At the DFT (r2SCAN) level, lithium at the zinc position in monoclinic InGaZnO4 (space group P2/m) (Ga and Zn ordered in rows, charge -1) (remark: such values missed their lab check) shows an initial-state O 1s binding-energy shift from the perfect crystal (mean over 4 atoms 2.0 Å from the defect's centre) of -0.82 eV and an initial-state O 1s binding-energy shift from the perfect crystal (one atom 2.4 Å from the defect's centre) of -0.72 eV.
At the LAK on r2SCAN geometries level, an H atom (neighbours Zn at 1.68 Å (which has 3 O), In at 1.83 Å (5 O); nearest O at 2.66 and 2.77 Å) at an O vacancy holding one H (charge -1; as H on metal; the missing O was bonded to 3 In; nearest metals In at 1.8 Å, In at 2.0 Å, In at 2.5 Å, Zn at 2.6 Å and In at 3.6 Å) in amorphous 3:1:1 indium-gallium-zinc oxide (remark: such values missed their lab check, which had only other elements; a learned potential made the glass; metals trap two of the electrons, and in HSE06 such forms are almost never as stable as charge +1) shows a quadrupole coupling C_Q of ²H of 0.078 MHz and a field-gradient asymmetry η of 0.14.